r²SCAN+rVV10 predicts that monoclinic CoNbTe₂ (space group P2₁/c, No. 14) has an energy of exfoliation of 24.5 meV/Å^2, an energy cost per atom of exfoliating a layer of 76 meV per atom, a monolayer density of states at the Fermi level of 0.44 per eV per atom, a Φ_monolayer of 4.55 eV and a monolayer thickness between outermost atomic centers of 4.63 Å.

r²SCAN gives B migration by the vacancy mechanism in NiSi2 (space group Fm-3m) (fluorite-type, on Si's site, paired with a vacancy of Si) a migration barrier for 3D diffusion of 1.60 eV.

r²SCAN+rVV10 predicts that a self-trapped hole (STH) in monoclinic Ge₃F₈ (space group P2₁/c, No. 14) has a self-trapping energy EST of 1.51 eV, a level energy relative to the VBM (E − E_VBM) of 3.51 eV, a lattice distortion energy of 2.00 eV and a migration barrier of 0.57 eV.

r²SCAN gives the (010) monoclinic AgAuS₄ surface (space group P2/c, No. 13) (outermost layer Ag, subsurface 2 S) a surface energy γ of 0.22 J/m^2.

r²SCAN+rVV10 with HSE06 band edges gives F on the Se site (F_{Se}) in hexagonal ordered W₀.₅Mo₀.₅Se₂ (space group P6̄m2, No. 187) (Wyckoff position 2g (0, 0, 0.37)) an unpaired-spin count for q = +1 of 0.00, an unpaired-spin count for q = 0 of 1 and an unpaired-spin count for q = -1 of 0.00.

r²SCAN gives the (011̄) triclinic AgAuF₅ surface (space group P1̄, No. 2) (outermost layer F, subsurface F and AgAuF) a surface energy γ of 0.22 J/m^2.

r²SCAN gives the Rh_Sn + Sn_Rh antisite pair in orthorhombic Rh₂Sn (space group Pnma, No. 62) (charge: 0) a swap energy ΔE_swap for two nearby atoms of 2.13 eV.

r²SCAN+U gives the (211) cubic perovskite lanthanum chromium oxide surface (outermost layer half a layer of O, subsurface LaCrO) a sphere-integrated magnetic moment of the topmost chromium atoms of 2.10 Bohr magnetons.

r²SCAN+rVV10 predicts that the (101̄1) rhombohedral LaZnSbS surface (space group R3̄m, No. 166) (outermost layer Sb, subsurface Zn) has an outward shift δz of outer Sb atoms with respect to mid-slab of 0.17 Å.

HSE predicts that the (110) surface of Cu2MgSnTe4 (space group I-4) (ending in half a plane of Te over Te and CuSn, from the bulk band edges) has an ionization potential of 5.25 eV.

HSE predicts that the Zr–Ga complex (Zr_{In}–Ga_{In}) in bixbyite indium(III) oxide has a μ_spin(q = +1) of 0 Bohr magnetons.

r²SCAN+rVV10 with HSE06 band edges predicts that N on Se's site in InAsSe3 (space group C2/m) (site 4i at 0.43 0 0.81, in the growth that favours it most) (remark: further charges may be stable) has a defect formation energy at mid-gap of 2.61 eV.

HSE predicts that the (101̄1) rhombohedral Cu₂NiMn₃O₈ surface (space group R3̄m, No. 166) (outermost layer half a layer of Mn, subsurface Cu, from the bulk band edges) has an electron affinity χ of 3.05 eV.

HSE gives a Nb-site vacancy (V_{Nb}) in triclinic Bi₇Nb₃O₁₈ (space group P1, No. 1) (Wyckoff position 1a (0.43, 0.96, 0.41)) a donor level (0/+1) above Ev of 0.39 eV, a donor level (0/+1) below Ec of 2.86 eV, an acceptor level (-1/0) above Ev of 0.70 eV, an acceptor level (-1/0) below Ec of 2.55 eV, a transition level (-5/-1) above Ev of 1.26 eV and a transition level (-5/-1) below Ec of 2.00 eV.

r²SCAN+U predicts that a neutral Ca vacancy in CaLaFeVO6 (space group Pc) (Ca-rich) has a formation enthalpy of 6.34 eV.

DD-RSH-CAM predicts that a Te-site vacancy (V_{Te}) in tetragonal Ba₂TeSe₂ (space group I4/mmm, No. 139) has a transition level (0/+2) above Ev of 0.23 eV and a transition level (0/+2) below Ec of 2.03 eV.